Computed values

With r²SCAN, we obtain for interstitial P in zinc-blende ZnSe (space group F-43m) a r_min(P–Se), charge state q = +3 of 2.33 Å, a r_min(P–Se), charge state q = +2 of 2.28 Å, a r_min(P–Zn), charge state q = +1 of 2.22 Å, a r_min(P–Se), charge state q = 0 of 2.20 Å and a r_min(P–Zn), charge state q = -1 of 2.24 Å.